DFT results

Nb4WCN4 in C2 by r2SCAN meta-GGA => net spin moment 0.00 μB/atom
ordered Mg0.5Hg0.25Zn0.25Se in I-42m by DD-r²SCANH with spin-orbit coupling => theoretical band gap E_g 2.45 eV
defect pyrochlore Pb4Ru4O13 by r2SCAN meta-GGA => formation enthalpy -1.26 eV per atom
CsCdSb in P4/nmm by r²SCAN+rVV10 => V/N 35.9 Å^3/atom
alpha-BiTaO4, zinc replacing bismuth (ZnBi) by r²SCAN, against HSE06's band edges => donor CTL below the CB minimum 3.78 eV, Zn acceptor level above the valence band maximum 0.67 eV, min(E_T − E_V, E_C − E_T) for the deepest defect level 0.67 eV
Sc5Pd4Pt5ZnSn4 in I-4 by r2SCAN meta-GGA => crystal density 10.62 g cm⁻³, energy relative to competing phases 27 meV atom⁻¹, cohesive energy per atom 5.14 eV per atom, density of states at the Fermi level 0.47 per eV per atom
(0001) YNb3Se6 surface in P6322 by r2SCAN meta-GGA (remark: may be polar) => surface formation energy 1.16 J m⁻²
Mg3Rh4Tl2H in I4/mmm by DFT (PBEsol) => V/N 15.5 Å^3/atom
BaNdON in P4/nmm by r2SCAN meta-GGA => crystal density 6.37 g cm⁻³, energy relative to competing phases 127 meV atom⁻¹
CuP2 in P21/c by r²SCAN+rVV10 => crystal density 4.39 g cm⁻³, energy relative to competing phases -27 meV atom⁻¹, cohesive energy per atom 3.91 eV per atom; vs lab value: density 4.2 g/cm³ (CuP2 type, 298 K)
OsGa2 in Fddd, (001) surface by r2SCAN meta-GGA => surface formation energy 1.97 J m⁻²
(110) Cs2K2PdTe2Cl2 surface in Pbam by r²SCAN+rVV10 => surface formation energy 0.32 J m⁻²